First-principles data

cubic InNb3N4 (space group Pm-3m) by r²SCAN → energy of formation -0.58 eV/atom
orthorhombic Na2SiS3 (space group Cmc21) by strained cells' stresses (r²SCAN) → longitudinal modulus, as AMSET was given it 49 GPa